{"formula": "Sb8Se3", "sg": "C2/m", "case": "neutral Sb vacancy (site 3 of 4), 44-atom cell, Se-rich", "xc": "BEEF-vdW", "remark": "doubtful: it includes the strain energy of another functional's geometry", "defect formation energy [eV]": -0.02}
{"formula": "CdAt3", "sg": "C2", "case": "neutral At vacancy (site 3 of 4), 32-atom cell", "xc": "PBEsol", "net spin moment of the cell [μB]": 1, "largest spin moment on one atom [μB]": 0.133}